Calculated properties

PBEsol ΔSCF on r2SCAN+rVV10 geometries gives an O atom (in C4H13HfN2O; bonded to H and Hf, and to Hf of the surface) of the adsorbed product of the step O-Hf(NMe2)3* + H2O → O-Hf(NMe2)2(OH)* + HNMe2 (earlier: Hf(NMe2)4 binds at O-H and loses NMe2 as HNMe2) on OH-terminated m-HfO₂(001) (7.6 bridging OH nm⁻²) (coverage 0.95 × 10¹⁴ cm⁻²) (remark: its lab check passed, but had no case like this; the product may have lower forms) an O 1s binding energy (referenced to the vacuum level of the adsorbate-free surface, calibrated to one measured line) of 536.92 eV and a XPS chemical shift of O 1s from the substrate component of 1.51 eV. r2SCAN ΔSCF on r2SCAN+rVV10 geometries gives a surface O atom (bonded to Si, and to Sb of the adsorbate; 0.4 Å below the adsorbate-free surface's top heavy atom) beside the adsorbed product of the step O-SbI2* + H2O → O-SbI(OH)* + HI (earlier: SbI3 binds at O-H and loses I as HI) on α-cristobalite SiO₂(101) slab with single (Q3) silanols at a coverage of 4.9 nm⁻² (coverage 0.61 × 10¹⁴ cm⁻²) (remark: its lab check passed, but had no case like this; the product may have lower forms; less sure, as electrons probably drifted into a level that the hole pulls down) an O 1s binding energy (referenced to the vacuum level of the adsorbate-free surface, calibrated to one measured line) of 537.35 eV, a XPS chemical shift of O 1s from the substrate component of -0.62 eV and a final-state component of the O 1s CLS (referenced to the substrate line) of -0.73 eV. r2SCAN ΔSCF on r2SCAN+rVV10 geometries gives an O atom (bonded to O, and to O of the surface) of intact adsorbed O3 on bare (1̄11) surface of monoclinic ZrO₂ (coverage 0.75 × 10¹⁴ cm⁻²) (remark: its lab check passed, but had no case like this; less sure, as electrons probably drifted into a level that the hole pulls down) an O 1s binding energy (referenced to the vacuum level of the adsorbate-free surface, calibrated to one measured line) of 539.93 eV, a XPS chemical shift of O 1s from the substrate component of 4.78 eV and a final-state component of the O 1s CLS (referenced to the substrate line) of 0.57 eV. PBEsol ΔSCF on r2SCAN+rVV10 geometries predicts that a surface O atom (bonded to 2 Al; 4.9 Å below the adsorbate-free surface's top heavy atom) beside reacted ZrCp(NMe2)3 (turned into C11H24N3Zr (with H from the slab, on O)) on amorphous Al2O3 with 7.2 OH per nm² (coverage 0.45 per nm²) (remark: its lab check passed, but had no case like this; one small patch, and a learned potential made the glass; the surface is metastable, as it has a lower form; other products may be lower) has an O 1s binding energy (referenced to the vacuum level of the adsorbate-free surface, calibrated to one measured line) of 534.66 eV and a XPS chemical shift of O 1s from the substrate component of -1.38 eV.